r²SCAN+D4 predicts that InSb₃Te₆ in Pm (remark: doubtful: it includes the strain energy of another functional's geometry) has a ΔE_mix vs. R3̄m In₂Te₃ and R3̄m Sb₂Te₃ of -3.030 meV atom⁻¹.
GAM predicts that neutral copper at an interstitial site in Ba₂O₆TiZr in Fm3̄m (relative to the pure elements, supercell of 30 atoms) (remark: doubtful: it includes the strain energy of another functional's geometry) has a defect formation energy of 5.42 eV.
optB88-vdW gives neutral fluorine at an interstitial site in BaFeO₆Os in P312 (27-site supercell) (remark: doubtful) a density of states within about 0.4 eV of the Fermi energy of 0.379 states/eV per atom, a spin polarization near EF of -37.81 %, a total magnetic moment per cell of 3.531 Bohr magnetons and a maximum site-projected spin moment of 2.709 Bohr magnetons.
BEEF-vdW gives CGe₃Si₂ in P3m1 (remark: doubtful: it includes the strain energy of another functional's geometry) an E_f of 0.40 eV per atom.
DFT (PBEsol) predicts that indium incorporated on the aluminum sublattice (site 2 of 2) in D022 tantalum trialuminide (1 of 27 replaced) has a density of states within about 0.4 eV of the Fermi energy of 0.196 states/eV per atom.
hybrid DFT (HSE06) predicts that indium incorporated on the bismuth sublattice in BiLaNi in P6₃/mmc (1 of 12 replaced) has a substitution energy E_sub of 1.42 eV.
DFT (r2SCAN) gives GaNi₄Zn₃ in Pmma a lattice constant a of 8.284 Å, a b of 5.386 Å and a c-axis lattice parameter of 4.180 Å.
DFT (PBEsol) gives neutral nitrogen at an interstitial site in Al₃Co₆Ni₂Rh in Fmmm (relative to the pure elements, supercell of 36 atoms) (remark: doubtful: it relaxed to a cell whose proportions differ from the given one's by over 8%) a defect formation energy of -0.54 eV.
DFT (PBEsol) predicts that Ge₄Hf₃NbPt₄ in Pm has an E_f of -0.87 eV per atom.
hybrid DFT (HSE06) gives the (100) surface plane of As₂Ba₂Mg in Cmc2₁ (9.1 Å thin film) a VBM depth below vacuum of 3.52 eV.
DFT (r2SCAN) predicts that zinc incorporated on the aluminum sublattice in AlBa₂O₆W in Fm3̄m (1 of 4 replaced) has a substitution energy E_sub of 2.05 eV.
DFT (r2SCAN) gives the (11-20) surface of K5AuP2 in R-3m (11.1 Å film) a calculated lowest direct band-gap energy E_dir of 0.423 eV.
r²SCAN+rVV10 predicts that the (010) surface plane of Ag₃Ni₂O₆Pt in C2/m (13.5 Å thin film) (remark: doubtful: it includes the strain energy of another functional's geometry) has a specific surface energy of 1.24 J/m2.
HSEsol gives a neutral aluminum-on-cobalt antisite in Al₃Co in P6₃/mmc (32-site supercell) a density of states within about 0.4 eV of the Fermi energy of 0.244 states/eV per atom.
TM gives chromium incorporated on the tin sublattice (next to 6 Se) in Pt₃S₃Se₇Sn₂ in P3m1 (1 of 6 replaced) a density of states within about 0.4 eV of the Fermi energy of 0.195 states/eV per atom, a spin polarization near EF of 11.07 %, a total magnetic moment per cell of 2.894 Bohr magnetons and a maximum site-projected spin moment of 2.874 Bohr magnetons.
PET-MAD-S 1.6 (machine-learned potential) gives the (111) surface plane of In₂Mg₆N in Fm3̄m (20.4 Å thin film) a specific surface energy of 0.64 J/m2.
DFT (PBEsol) gives a neutral missing oxygen atom in fluorite uranium dioxide (24-site supercell, μ_O at the O-rich limit) a defect formation energy of 6.04 eV.
r²SCAN+rVV10 gives SnTe2 in C2/m a density of states within about 0.4 eV of the Fermi energy of 0.502 states/eV per atom.
DFT (r2SCAN) gives the (010) surface plane of HgTe₃Zn₂ in Imm2 (19.7 Å thin film) a VBM depth below vacuum of 5.17 eV.
MACE-MPA-0 (machine-learned potential) predicts that GaPSbSr₂ in P2₁/m has an E_f of -0.84 eV per atom.
DFT (PBEsol) gives Au₃Hf₂ in I4/mmm an atomic volume of 18.4 Å³ per atom.
DFT (PBEsol) predicts that the (010) surface of Fr2Na3Br5 in C2/m (7.0 Å film) (remark: doubtful: the cell may not be fully relaxed) has a specific surface energy of 0.22 J/m2.
DFT (PBEsol) predicts that carbon incorporated on the oxygen sublattice in MgOY₃ in C2/m (1 of 7 replaced) has a substitution energy E_sub of 4.90 eV.
hybrid DFT (HSE06) predicts that a slab model of the (112̄0) surface of Co₂Ni₇ (around 8 Å thick, {211} surface in the parent cubic setting) has a net magnetic moment μ of 1.07 μB/atom.